Calculated properties

When GeSi₃C in R3m is calculated with GGA-PBEsol (remark: doubtful: it relaxed to a cell whose proportions differ from the given one's by over 8%), the density of states within about 0.4 eV of the Fermi energy is 0.149 states/eV per atom.
When Ti₂VMo₅ in I4/mmm is calculated with GGA-PBEsol, the density of states within about 0.4 eV of the Fermi energy is 1.006 states/eV per atom.
We ran r2SCAN+rVV10 on neutral v(Bi) in FeBiO₄ in I4₁md (36-atom cell) (remark: doubtful: the cells may be in different spin or electronic states, so their differences needn't come from the stated change) and found that its density of states within about 0.4 eV of the Fermi energy is 0.149 states/eV per atom, its spin polarization near the Fermi level is 2.83 %, its total spin moment m_s of the cell is 20.05 μ_B and its maximum atom-resolved spin moment is 3.145 μ_B.
We ran HSE on neutral v(Al) (site 3 of 4) in ZrCu₄Al₈ in Immm (26-atom cell) and found that its density of states within about 0.4 eV of the Fermi energy is 0.227 states/eV per atom.
We ran r²SCAN on neutral v(Rh) (5-fold site) in ZrRh₆Ge₄ in P6̄m2 (33-atom cell) and found that its density of states within about 0.4 eV of the Fermi energy is 0.434 states/eV per atom.
We ran HSEsol on Au substituting for Ni in Pd3NiGa4 in R3 (1 in 4) and found that its density of states within about 0.4 eV of the Fermi energy is 0.208 states/eV per atom.
We ran HSE on neutral v(Mo) in NbMoN₂ in Pmma (32-atom cell) and found that its density of states within about 0.4 eV of the Fermi energy is 0.302 states/eV per atom.
When Sc9Ni3PtAu5 in Cm (far pair) is calculated with HSEsol, the density of states within about 0.4 eV of the Fermi energy is 0.527 states/eV per atom.
We ran LDA on TiTaAl₄ in I4̄m2 and found that its density of states within about 0.4 eV of the Fermi energy is 0.504 states/eV per atom.
When neutral Ga(Si) in BaCaGa₂Si₂ in P6₃/mmc (36-atom cell) is calculated with r2SCAN-L, the density of states within about 0.4 eV of the Fermi energy is 0.375 states/eV per atom.
When Co(Ir) in IrAl₃ in P6₃/mmc (25% Co) is calculated with HSE, the density of states within about 0.4 eV of the Fermi energy is 0.168 states/eV per atom.
When PtNi₂Si₃ in R3m is calculated with N12, the density of states within about 0.4 eV of the Fermi energy is 0.411 states/eV per atom.
We ran rMS-RPBEl on CaLaCo4Ge4 in P4/mmm and found that its density of states within about 0.4 eV of the Fermi energy is 0.597 states/eV per atom.
We ran GGA-PBEsol on Ti(V) in VO₂(R) (1 in 8) and found that its density of states within about 0.4 eV of the Fermi energy is 0.499 states/eV per atom, its spin polarization near the Fermi level is 71.89 %, its total spin moment m_s of the cell is 6.982 μ_B and its maximum atom-resolved spin moment is 0.917 μ_B.
When Sc₄IrPd₃ in P4/mmm is calculated with HISS, the density of states within about 0.4 eV of the Fermi energy is 0.412 states/eV per atom.
We ran r²SCAN on a neutral Ir vacancy in Zr2IrCo in R-3m (32-atom cell) and found that its density of states within about 0.4 eV of the Fermi energy is 0.547 states/eV per atom, its total spin moment m_s of the cell is 0.000 μ_B and its maximum atom-resolved spin moment is 1.712 μ_B.
When Co3Cu4Al in P3m1 is calculated with r²SCAN, the density of states within about 0.4 eV of the Fermi energy is 0.496 states/eV per atom, the spin polarization near the Fermi level is -46.01 % and the maximum atom-resolved spin moment is 2.004 μ_B.
We ran v2-sregTM on neutral Nᵢ in MnPd₁₄Ga in P4/mmm (32-atom cell) and found that its density of states within about 0.4 eV of the Fermi energy is 1.046 states/eV per atom, its spin polarization near the Fermi level is -1.95 %, its total spin moment m_s of the cell is 9.495 μ_B and its maximum atom-resolved spin moment is 3.948 μ_B.
We ran GGA-PBEsol on Ta₄NbMo₂ in Cmmm and found that its density of states within about 0.4 eV of the Fermi energy is 0.898 states/eV per atom, its isotropic shear modulus μ (Hill approximation) is 51.35 GPa, its Young's modulus (Voigt–Reuss–Hill average) is 142.8 GPa, its highest Γ-point phonon frequency of the simulation cell is 322.4 cm^-1, its mixing enthalpy with respect to P6/mmm Ta₄Nb₃ and P6/mmm Ta₄Mo₃ is -4.715 meV atom⁻¹ and its ν_H is 0.390.
When In(Si) (site 2 of 3) in Y₂RuIr₃Si₄ in C222 (1 in 12) is calculated with r²SCAN, the density of states within about 0.4 eV of the Fermi energy is 0.461 states/eV per atom.
We ran HSE12s on Ge(Ga) (12-fold site) in YCu₄Ga₆ in P6̄m2 (1 in 18) and found that its density of states within about 0.4 eV of the Fermi energy is 0.283 states/eV per atom.
When Sb(Te) (site 3 of 3) in Hf₄S₅Te₃ in Pm (1 in 6) is calculated with HSE06+D3(BJ), the density of states within about 0.4 eV of the Fermi energy is 0.105 states/eV per atom.
When V substituting for Ta (site 2 of 2) in Ta2NbWSi8 in P2/m (1 in 8) is calculated with r2SCAN+D3(BJ)+SOC, the density of states within about 0.4 eV of the Fermi energy is 0.232 states/eV per atom.
We ran OFR2 on Sn(Mn) in Cu3Au-type MnNi₃ (25% Sn) and found that its density of states within about 0.4 eV of the Fermi energy is 0.825 states/eV per atom, its spin polarization near the Fermi level is -14.54 %, its total spin moment m_s of the cell is 16 μ_B and its maximum atom-resolved spin moment is 3.427 μ_B.